SiO₂ on the Si₃N₄ substrate, N atom (bonded to 3 Si at 1.67 to 1.84 Å; 1.8 Å from the defect's centre; 1.8 Å into the amorphous Si3N4 from the interface) at a Si dangling bond (backed by two N and one O) (charge 0; spin moment 1 μB; 0.7 Å into the amorphous Si3N4 from the interface) in a stack
functional: PBEsol ΔSCF on HSE06 geometries
remark: atoms' shifts narrowly missed their lab check; one small model of the interface; the mean of any spin-split line
core-level N 1s binding-energy shift (relative to the mean line inside the amorphous Si3N4 without the defect): 0.13 eV